DFT results

Q: What does r²SCAN+rVV10//rev-vdW-DF2 give for scission of SiCl2F2* into SiClF2* and Cl* on the (011) face of IrSi terminated by Si (axes b < a < c) (remark: the same calculation in rev-vdW-DF2 missed its lab check)?
A: The E_TS − E_IS, with the adsorbed reactant as initial state is 0.69 eV and the transition-state energy relative to the gas-phase reactant is 0.23 eV.

Q: What does DFT-r2SCAN give for a freestanding NW (wire axis ∥ [100], D = 1.68 nm) of iridium (Ir) (No. 225) (60 atoms in one repeat length)?
A: The g(E_F), electronic density of states per atom at the Fermi level is 0.826 states/(eV atom).

Task: estimate the scalar-relativistic LDA result for an isolated neutral Co–Nb atom pair (lowest state identified, spin-unrestricted SCF) (remark: unlike r2SCAN's).
Answer: number of spin-up minus spin-down electrons with the atoms 1.1 Å apart 2 and number of spin-up minus spin-down electrons with the atoms 1.2 Å apart 2

Task: estimate the DFT-r2SCAN result for wurtzite GaN co-doped with Zn (16.7% of cation sites) and Zr (16.7% of cation sites) ((0001) film, ε_xx = ε_yy = -2%, single SQS cell (Ga32Zn8Zr8N48), single ferroelectric domain) (remark: not checked against measurements).
Answer: piezoelectric coefficient e33 1.09 C/m², piezoelectric coefficient e31 -0.65 C/m², piezoelectric coefficient e15 -0.39 C/m² and substrate-clamped piezoelectric coefficient (e31,f) -1.07 C/m²

Q: What does transition-state theory on HSE06-D3(BJ)//r²SCAN+rVV10 with a CCSD(T) cluster correction give for the reaction PH3(g) → PH2* + H* (dissociative adsorption) at two bonded surface atoms (bare Ge and bare Ge) on Si(110) surface with its remaining dangling bonds terminated by H (1.25 nm² supercell) (remark: r2SCAN+rVV10 missed its lab check on barriers)?
A: The lg(k/s⁻¹), adsorbed state → TS, at 800 °C is 8.2 and the lg(k/s⁻¹), adsorbed state → TS, at 1000 °C is 8.9.

Task: estimate the HSE06 on r²SCAN geometries result for an O atom (bonded to 2 In and 1 Ga; 3.11 Å from the defect) at interstitial H (charge -1; as H on metal; nearest metals In at 1.7 Å, Ga at 2.9 Å, In at 3.0 Å, In at 3.4 Å and In at 3.4 Å) in amorphous In-Ga-Zn oxide (In:Ga:Zn = 3:1:2) (remark: such values missed their lab check; a learned potential made the glass; usually not the lowest form at this charge).
Answer: ¹⁷O NMR quadrupolar coupling parameter C_Q 4.87 MHz

Q: What does rev-vdW-DF2 give for Al(C2H5)F2 adsorbed on Al-terminated Al3Ta(110) (remark: this method missed its lab check on binding energies)?
A: The adsorption free energy in the harmonic approximation at 200 °C and 10 Pa is -0.77 eV, the adsorption free energy in the harmonic approximation at 300 °C and 10 Pa is -0.49 eV and the adsorption free energy in the harmonic approximation at 400 °C and 10 Pa is -0.21 eV.

Task: estimate the rev-vdW-DF2 on r²SCAN+rVV10 geometries result for one N2 molecule in amorphous phase of HfSiO4 (remark: not checked against measurements; a learned potential made the glass).
Answer: insertion energy at the most favorable site (from the gas phase, negative when bound, median across 5 cells) -0.26 eV

Task: estimate the RPBE//rev-vdW-DF2 result for surface-bound SiOCH(CH3)2 on silicon-terminated C54-TiSi2(111) (remark: the same calculation in rev-vdW-DF2 missed its lab check).
Answer: formation energy with CH4(g), H2O(g), SiH4(g) and H2(g) as reference species 2.39 eV

Task: estimate the PBEsol ΔSCF on r²SCAN+rVV10 geometries result for an O atom (bonded to O and Ga of the surface) of adsorbed atomic O on amorphous InGaZnO4 with 6.9 OH per nm² (coverage 0.86 per nm²) (remark: not checked against measurements; one small patch, and a learned potential made the glass; the surface is metastable, as it has a lower form; a bond of the surface opens; less sure, as electrons probably drifted into a level that the hole pulls down).
Answer: XPS chemical shift of O 1s vs. O bonded to 2 H in H2O(g) -3.55 eV

Task: estimate the LAK on r²SCAN geometries result for an In atom (neighbours O at 2.08, 2.09, 2.14, 2.17, 2.21 and 2.34 Å; nearest metal Ga at 2.85 Å; 5.03 Å from the defect) at an O vacancy (charge +1; the missing O was bonded to 1 In and 3 Ga; nearest metals Ga at 1.8 Å, Ga at 1.8 Å, Ga at 2.3 Å, In at 2.8 Å and Ga at 3.1 Å) in amorphous ternary oxide containing indium and gallium in a mole ratio of 1 to 2 (remark: a learned potential made the glass; this form is never the stable one in HSE06).
Answer: spin-up minus spin-down s-electron count in the atomic PAW sphere 0.004 electrons, n_p↑ − n_p↓ within the atomic PAW sphere 0.001 electrons and d-orbital spin population in the atom's PAW sphere 0.001 electrons

Task: estimate the PBE0-D3(BJ) result for gaseous Li(EtCp).
Answer: molecular dipole 3.77 D, HOMO energy, E_HOMO -5.77 eV, calculated HOMO–LUMO gap 5.01 eV, ZPE 370.4 kJ mol⁻¹, S⦵(298 K) 348 J/(mol K) and harmonic wavenumber of the strongest infrared band 780 cm⁻¹

Q: What does DFT-HSE06 give for interstitial H atom in the vicinity of the a-Al2O3/a-InGa3Zn2O8 interface (site in a-InGa3Zn2O8 at 0.6 Å from interface no. 1, bound to 1 O in the +1 state and to 1 Ga plus 1 Zn in the -1 state) (remark: one site in one model; shallow levels aren't counted)?
A: The stable charge state across the a-InGa3Zn2O8 band gap is 1 e.

Task: estimate the r²SCAN on r²SCAN+rVV10 geometries result for As_N substitutional defect at the 180° DW on (10-10) in wz-GaN (inversion boundary IDB* with zigzag structure, defect with q = 0, periodic wall area 99 Å² per defect) (remark: not checked against measurements).
Answer: defect binding energy at the domain wall, where positive values favor binding 0.024 eV and abs(E_domain 1 − E_domain 2) of the defect 0.000 eV

Q: What does HSE06 on r²SCAN geometries give for an In atom (bonded to 5 O; 3.66 Å from the defect) at interstitial H (charge +1; as a hydroxyl; nearest metals Zn at 2.6 Å, In at 2.6 Å, In at 2.6 Å, Zn at 3.0 Å and Ga at 3.0 Å) in amorphous In-Ga-Zn-O (In:Ga:Zn = 2:1:1) (remark: such values missed their lab check, which had only other elements; a learned potential made the glass)?
A: The ¹¹⁵In quadrupolar coupling constant C_Q is 169 MHz.

Task: estimate the HSE06//r²SCAN+rVV10 result for the removal of one surface atom as HfF4(g) on OH-terminated amorphous HfO2 (6.7 nm⁻² initially) after OH-to-F exchange of 6.7 nm⁻² (1.20 nm² supercell) (remark: not checked against measurements; a rebuilt layer, which a real surface needn't reach; an upper bound; one patch of a glass that a learned potential made).
Answer: removal energy of the most easily removed site found, with surface species providing any ligands 5.35 eV

Task: estimate the transition-state theory on HSE06-D3(BJ)//r²SCAN+rVV10 with a CCSD(T) cluster correction result for the reaction SiH4(g) + Cl* → H* + SiH3Cl(g) (exchange with a surface group; the two bonds swap partners) at a surface Si atom on chlorine-terminated Si(111) surface (1.15 nm² supercell) (remark: not checked against measurements).
Answer: log10 of the rate in s⁻¹ per unoccupied site for gas-phase reactant at 1 Torr crossing the barrier at 400 °C -14.1, log10 of the rate in s⁻¹ per unoccupied site for gas-phase reactant at 1 Torr crossing the barrier at 600 °C -10.3, log10 of the rate in s⁻¹ per unoccupied site for gas-phase reactant at 1 Torr crossing the barrier at 800 °C -7.9 and log10 of the rate in s⁻¹ per unoccupied site for gas-phase reactant at 1 Torr crossing the barrier at 1000 °C -6.2

Task: estimate the RPBE result for diffusion of the interstitial H along the Σ3 (112)[1-10] symmetric tilt grain boundary in CsCl-type IrAl (remark: not checked against measurements).
Answer: defect formation energy at the boundary minus that of the same defect in bulk IrAl -0.93 eV

Task: estimate the PBE0-D3(BJ) result for the gas-phase reaction SnMe3Et → SnHMe3 + C2H4 (remark: not checked against measurements).
Answer: 298 K reaction enthalpy 119.0 kJ mol⁻¹ and entropy change of the reaction at 298 K and 1 bar 140 J/(mol K)

Q: What does DFT-r2SCAN give for a regular Si-O bond near the interface of amorphous La2O3 on amorphous SiO2 (2.7 Å into the amorphous SiO2 from interface 1, total charge 0, reaction: Si-O + a free H atom → Si• + H-O) (remark: one path at one site in one model; an end point may not be fully relaxed; may include a change elsewhere in the stack; more than one step, with one saddle converged; not checked against measurements)?
A: The energy of the transition state relative to the neutral site alone and a free H atom is 0.21 eV.

Task: estimate the scalar-relativistic MP2 result for an isolated neutral Mn–Ba atom pair (pair energy minus the sum of the isolated-atom energies, lowest state found) (remark: not checked against measurements).
Answer: interaction energy at a separation of 2.4 Å 2.384 eV and interaction energy at a separation of 2.6 Å 1.863 eV

Task: estimate the r²SCAN-D4//ωB97X-D3(BJ) result for the gas-phase dissociative ionization e⁻ + MoCl5(SMe) → MoCl5 + SMe⁺ + 2 e⁻ (remark: not checked against measurements).
Answer: minimum energy thermochemically required for the reaction at 0 K 9.91 eV

Task: estimate the ωB97M-V//ωB97X-D3(BJ) result for the gas-phase dissociation GeH2(PMe3)⁻ (in loosely held pieces) → GeH(PMe3) + H⁻ (remark: not checked against measurements; the ion is at best metastable; a dipole-bound anion wouldn't show in this basis).
Answer: dissociation energy D_0 2.06 eV

Q: What does harmonic transition-state theory on r²SCAN+rVV10//rev-vdW-DF2 give for the surface reaction MoCl_ad → Mo_ad + Cl_ad on Si/Mo(110) (Si precoverage 14.3 atoms nm⁻²) (supercell area of 1.12 nm²) (remark: the same calculation in rev-vdW-DF2 missed its lab check on clean surfaces' barriers; the surface itself rearranges; the barrier may be too high, as the path starts above the reactants' lowest state)?
A: The log10 of the forward rate constant in s⁻¹ at 200 °C is 6.6, the log10 of the forward rate constant in s⁻¹ at 300 °C is 7.5, the log10 of the forward rate constant in s⁻¹ at 400 °C is 8.2 and the log10 of the reverse rate constant in s⁻¹ at 300 °C, per site at unit coverages is 8.9.

Q: What does HSE06 + transition-state theory with a kT/h prefactor give for the oxygen vacancy near the interface between nitrided SiO2 and the polar faces of 4H-SiC (0.4 Å into the amorphous SiO2 from interface 1, the Si face, (0001), of 4H-SiC against nitrided SiO2, total charge 0, reaction: Si-Si + H2 → Si-H + H-Si) (remark: one path at one site in one model; may include a change elsewhere in the stack; not checked against measurements)?
A: The lg(k_f/s⁻¹), ZPE-corrected, at 125 °C is -11.6, the lg(k_f/s⁻¹), ZPE-corrected, at 400 °C is -1.4, the log10 of the ZPE-corrected reverse rate constant in s⁻¹ at 125 °C is -13.5 and the log10 of the ZPE-corrected reverse rate constant in s⁻¹ at 400 °C is -2.5.

Q: What does r²SCAN+rVV10 give for a Br atom (bonded to Hf; accepting an H bond from O; one of 4 alike) of intact adsorbed HfBr4 on O/TiN(111) (1 ML in bulk-continuation N sites, 1/3 of the O present as OH) (adsorbed at a surface density of 1.08 × 10¹⁴ per cm²) (remark: an idealized termination)?
A: The bonded Br–Hf distance is 2.59 angstrom, the d(H···A) of the H-bond accepted from O is 2.21 angstrom and the vertical distance above the highest heavy atom of the adsorbate-free surface is 2.7 angstrom.

Q: What does DFT-r2SCAN give for an N vacancy with added 2 F near the interface of Al2O3 on GaN(0001) (distance from interface 1 1.5 Å, within GaN, (0001) Ga-face in contact with Al2O3) (remark: one site in one model; shallow levels aren't counted)?
A: The charge state with the lowest formation energy at every Fermi level in the GaN gap is 1 e.

Q: What does rev-vdW-DF2//r²SCAN+rVV10 give for the reaction Hf(OiPr)4 → C12H27HfO4* + H* (by C-H scission; Hf(OiPr)4 = tetraisopropoxohafnium) at a full inhibitor layer of butanethiol (bound by BuSH → C4H9* + S* + ½ H2; 2.7 per nm²), less one molecule per cell, on bare W(110) (1.48 nm² cell) (remark: not checked against measurements; a higher saddle may lie on the way; an unconfirmed saddle; the inhibitors move aside, over an unknown barrier)?
A: The ΔE‡ relative to the separated reactants is -0.55 eV, the activation energy from the adsorbed state is 1.17 eV and the E_TS(inhibited) − E_TS(uninhibited), each at its best site is 2.22 eV.

Q: What does r²SCAN+rVV10 on rev-vdW-DF2 geometries give for an ordered monolayer of the sulfonic acid C8H18O3S (R-SO3H → RSO3* + H*, R = octyl, H* on a surface anion) on clean α-Al2O3(0001) surface (molecular coverage 5.11 nm⁻², 1 per periodic cell) (remark: not checked against measurements)?
A: The ΔE_rxn per molecule (vs uncoated surface + gas, negative if favourable) is -3.19 eV.

Task: estimate the transition-state theory on ωB97M-V//r²SCAN+rVV10 result for the ligand transfer F* + SiHCl(CH3)2 → Cl* + SiHF(CH3)2, which hands Cl to a top Hf atom (originally bonded to 6 F) on amorphous HfF4 (1.39 nm² cell) (remark: r2SCAN+rVV10 missed its lab check on barriers; one site of one small amorphous model).
Answer: base-10 logarithm of the forward rate per unoccupied site in s⁻¹, from the gas at 1 Torr, 150 °C 2.1, base-10 logarithm of the forward rate per unoccupied site in s⁻¹, from the gas at 1 Torr, 250 °C 1.7, base-10 logarithm of the forward rate per unoccupied site in s⁻¹, from the gas at 1 Torr, 350 °C 1.5, log10 of the rate coefficient in s⁻¹ for crossing the activation barrier from the adsorbed state, 150 °C 5.0, log10 of the rate coefficient in s⁻¹ for crossing the activation barrier from the adsorbed state, 250 °C 6.4 and log10 of the rate coefficient in s⁻¹ for crossing the activation barrier from the adsorbed state, 350 °C 7.4

Q: What does scalar-relativistic ωB97M-V give for an isolated neutral Hg–Bi atom pair (energy: CM frame, scattering: classical, potential: repulsive part, state: lowest found) (remark: not checked against measurements)?
A: The elastic momentum-transfer cross section Q_m at 100 eV is 6.33 Å², the elastic momentum-transfer cross section Q_m at 300 eV is 4.25 Å², the elastic momentum-transfer cross section Q_m at 1000 eV is 2.52 Å² and the elastic momentum-transfer cross section Q_m at 3000 eV is 1.44 Å².

Q: What does PBE0-D3(BJ)//ωB97X-D3(BJ) give for the gas-phase dissociation Si(nPr)Cl2 → Si(nPr)Cl + Cl (remark: not checked against measurements)?
A: The 0 K bond dissociation energy is 3.57 eV.